Calculated properties

DFT-LDA run on Ba2HfTiO6 (Fm-3m) (remark: doubtful: the cells may differ in a second way, such as a distortion that only some of them made, so their differences needn't come from the stated change) finished: E − E(Pmm2 ordering) = -7.836 meV atom⁻¹
DFT (PBEsol) run on TaNb₃Sb₄ (Cm) (remark: doubtful: it includes the strain energy of another functional's geometry) finished: E − E(Pmm2 ordering) = -0.385 meV atom⁻¹
DFT (PBE) run on InGaAl₂P₃As (Amm2), Amm2 chemical order, 100% hetero-pairs finished: E − E(Pmm2 ordering) = -0.123 meV atom⁻¹
DFT (PBEsol) run on Nb4CN3 (Pmn21) (remark: doubtful: it includes the strain energy of another functional's geometry) finished: E − E(Pmm2 ordering) = 0.694 meV atom⁻¹